At the DFT (LDA) level, the AlPS<sub>4</sub>(100) surface in I-4 (11.1 Å film) (remark: doubtful: it includes the strain energy of another functional's geometry) shows a surface energy per unit area of 0.47 J m⁻².
At the PW91 level, the Cu3Ti-type Cu<sub>3</sub>Sn(100) surface (6.3 Å film) (remark: doubtful: it includes the strain energy of another functional's geometry) shows a surface energy per unit area of 0.69 J m⁻².
According to DFT (PBEsol), the HfPtGe<sub>2</sub>(100) surface in Pmn2<sub>1</sub> (3.8 Å film) has an ionization energy of 4.22 eV.
According to rev-vdW-DF2, a freestanding sheet of CuSnO<sub>2</sub> in P4mm (1 layer) (remark: doubtful) has an electron work function of 5.27 eV.
At the DFT (r2SCAN) level, the TaW(100) surface in Cmmm (11.1 Å film) shows an electron work function of 4.00 eV.
At the rev-vdW-DF2 level, a freestanding sheet of Janus SnSSe (1 layer) (remark: doubtful) shows an ionization energy of 6.49 eV.
According to DFT (PBE), InGa4P5 in Imm2 has a bulk modulus B of 72 GPa.
According to PET-OMat-S (machine-learned potential), SnGeSSe in R3m (remark: without LO-TO splitting) has a highest phonon wavenumber at q = 0 (without LO–TO splitting) of 223 cm^-1.
According to PET-OMAD-S (machine-learned potential), Cd<sub>4</sub>SeTe<sub>3</sub> in Pm has a V/N of 32.7 Å³/atom.
At the PBE+D3(BJ) level, MoO<sub>3</sub> in Ama2 (remark: doubtful) shows a unit-cell parameter a of 6.676 Å and a unit-cell parameter c of 3.988 Å.
According to DFT (LDA), HfTiO<sub>4</sub> in Pc has a computed E<sub>g</sub> of 2.87 eV. Experimentally, HfTiO4 (orthorhombic, Pbcn) has an optical gap of 3.42 eV (nanostructure, nanocrystalline sputtered film, allowed indirect transition, optical transmission).
According to DFT (PBEsol), Na5CuSb2 in R-3m has a ρ<sub>calc</sub> of 3.343 g cm⁻³, a mean nearest-neighbour distance of 2.910 Å, a unit-cell parameter a of 5.275 Å, a unit-cell parameter c of 26.10 Å and an average distance between Na and its 7 nearest neighbours of 3.274 Å.